{"formula": "Sr2CdP2", "sg": "Cmc2_1, no. 36", "xc": "r2SCAN+rVV10", "formation energy [eV per atom]": -1.10}
{"formula": "Ni2PdSi4", "sg": "R-3m, no. 166", "xc": "r²SCAN", "volume [Å³ per atom]": 13.6}